{"compound": "IOF₅", "space_group": "I4, #79", "method": "HSE06+D3", "enthalpy of formation [eV per atom]": -1.20}